Compound  Case  Method  Energy difference ΔE with respect to the unstrained lattice [meV per atom]  Average in-plane stress (tensile positive) [N/m]
ScSbSeTe2  two-dimensional structure, in-plane ε_xx = ε_yy = -2.4%  DFT-PBEsol  9.722  -2.261